Calculated properties

1. Cs₃Sb₂I₉ (caesium antimony iodide) (R3m): r²SCAN+rVV10 lowest zone-centre optical mode frequency 17 cm⁻¹, highest zone-centre phonon wavenumber with the longitudinal-optical (LO) correction 172 cm⁻¹
2. Ba2ScSbO6 (Fm-3m): r²SCAN+rVV10 lowest zone-centre optical mode frequency 123 cm⁻¹, highest zone-centre phonon wavenumber with the longitudinal-optical (LO) correction 758 cm⁻¹
3. cubic perovskite MgCoH₃: DFT-PBEsol lowest zone-centre optical mode frequency 189 cm⁻¹, ω_max(Γ) without LO-TO splitting 1608 cm⁻¹, frequency of H vibrating in phase with its periodic images 1056 cm⁻¹
4. Sn3SeI2Br2 (P-3m1): r²SCAN+rVV10 lowest zone-centre optical mode frequency 16 cm⁻¹, highest zone-centre phonon wavenumber with the longitudinal-optical (LO) correction 165 cm⁻¹, mean infrared-active phonon frequency 43 cm⁻¹
5. VO₂(OH) (metavanadic acid) (C2): r²SCAN+rVV10 lowest zone-centre optical mode frequency 87 cm⁻¹, highest zone-centre phonon wavenumber with the longitudinal-optical (LO) correction 3116 cm⁻¹
6. anti-K2NiF4-type Sr₄Sb₂O: r²SCAN+rVV10 lowest zone-centre optical mode frequency 11 cm⁻¹, highest zone-centre phonon wavenumber with the longitudinal-optical (LO) correction 348 cm⁻¹, mean infrared-active phonon frequency 11 cm⁻¹
7. BiSbTe₃ (R3m): r²SCAN+rVV10 lowest zone-centre optical mode frequency 42 cm⁻¹, highest zone-centre phonon wavenumber with the longitudinal-optical (LO) correction 166 cm⁻¹, mean infrared-active phonon frequency 65 cm⁻¹
8. Tl₂AcAgTe₃ (R3m): r²SCAN+rVV10 lowest zone-centre optical mode frequency 31 cm⁻¹, highest vibrational frequency 155 cm⁻¹
9. alpha-PbO2-type titanium(IV) oxide: r²SCAN+rVV10 lowest zone-centre optical mode frequency 153 cm⁻¹, highest zone-centre phonon wavenumber with the longitudinal-optical (LO) correction 858 cm⁻¹
10. LiSrAs (Pnma): r²SCAN+rVV10 lowest zone-centre optical mode frequency 76 cm⁻¹, highest zone-centre phonon wavenumber with the longitudinal-optical (LO) correction 372 cm⁻¹
11. LiAlI4 (Pc): r²SCAN+rVV10 lowest zone-centre optical mode frequency 27 cm⁻¹, highest zone-centre phonon wavenumber with the longitudinal-optical (LO) correction 360 cm⁻¹
12. K₂AuAs (Cmcm): r²SCAN+rVV10 lowest zone-centre optical mode frequency 46 cm⁻¹, highest zone-centre phonon wavenumber with the longitudinal-optical (LO) correction 231 cm⁻¹
13. LiTlAl₂Te₄ (I422): r²SCAN+rVV10 lowest zone-centre optical mode frequency -134 cm⁻¹, highest zone-centre phonon wavenumber with the longitudinal-optical (LO) correction 343 cm⁻¹
14. K₃BeF₅ (I4/mcm): r²SCAN+rVV10 lowest zone-centre optical mode frequency 64 cm⁻¹, highest zone-centre phonon wavenumber with the longitudinal-optical (LO) correction 900 cm⁻¹
15. Sr₂HfZrO₆ (P2₁/c): DFT-r2SCAN lowest zone-centre optical mode frequency 93 cm⁻¹, highest zone-centre phonon wavenumber with the longitudinal-optical (LO) correction 801 cm⁻¹, mean infrared-active phonon frequency 164 cm⁻¹
16. Li2AuAlAs2 (Ibam): r²SCAN+rVV10 lowest zone-centre optical mode frequency 21 cm⁻¹, highest zone-centre phonon wavenumber with the longitudinal-optical (LO) correction 369 cm⁻¹
17. Rb₂AtI₆Br (P1): r²SCAN+rVV10 lowest zone-centre optical mode frequency 21 cm⁻¹, highest zone-centre phonon wavenumber with the longitudinal-optical (LO) correction 174 cm⁻¹
18. Bi₂O₂Se (bismuth oxyselenide) (I4/mmm): r²SCAN+rVV10 lowest zone-centre optical mode frequency 40 cm⁻¹, highest zone-centre phonon wavenumber with the longitudinal-optical (LO) correction 519 cm⁻¹, mean infrared-active phonon frequency 43 cm⁻¹
19. VO₂F (vanadium dioxide fluoride) (Cc): r²SCAN+rVV10 lowest zone-centre optical mode frequency 102 cm⁻¹, highest zone-centre phonon wavenumber with the longitudinal-optical (LO) correction 1048 cm⁻¹
20. YScCl₃ (C2/m): r²SCAN+rVV10 lowest zone-centre optical mode frequency 93 cm⁻¹, highest zone-centre phonon wavenumber with the longitudinal-optical (LO) correction 297 cm⁻¹
21. CsIO₂F₂ (Pca2₁): r²SCAN+rVV10 lowest zone-centre optical mode frequency 28 cm⁻¹, highest zone-centre phonon wavenumber with the longitudinal-optical (LO) correction 850 cm⁻¹, mean infrared-active phonon frequency 83 cm⁻¹
22. K₂PdCl₄ (potassium chloropalladite) (P4/mmm): r²SCAN+rVV10 lowest zone-centre optical mode frequency 87 cm⁻¹, highest zone-centre phonon wavenumber with the longitudinal-optical (LO) correction 338 cm⁻¹
23. NaBeF3 (C2221): r²SCAN+rVV10 lowest zone-centre optical mode frequency 84 cm⁻¹, highest zone-centre phonon wavenumber with the longitudinal-optical (LO) correction 1063 cm⁻¹
24. Hg₂SCN (C2/m): r²SCAN+D4 lowest zone-centre optical mode frequency 19 cm⁻¹, highest zone-centre phonon wavenumber with the longitudinal-optical (LO) correction 2148 cm⁻¹